Calculated properties

TASK gives an O vacancy with added NH near the a-SiO2/a-InGaZnO4 interface (0.7 Å into the a-InGaZnO4 from interface 2) (remark: one site in one model; a metastable level in HSE06; the glass itself may hold the carrier; the passivant doesn't stay bonded at the defect; the same calculation in HSE06 missed its lab check) a trap energy ET − EV for the +2/+1 transition, with respect to the a-InGaZnO4 valence band of 0.51 eV. HSE06 gives defect complex of C_O and F near the interface of amorphous Al2O3 on amorphous InGaZnO4 (1.2 Å into the a-InGaZnO4 from interface 1) (remark: one site in one model; a metastable level; the glass itself may hold the carrier; a nearby site is lower; a lower state of another sort isn't counted; includes a wider rearrangement of the stack; this method missed its lab check) a trap energy ET − EV for the +4/+3 transition, with respect to the a-InGaZnO4 valence band of 0.72 eV.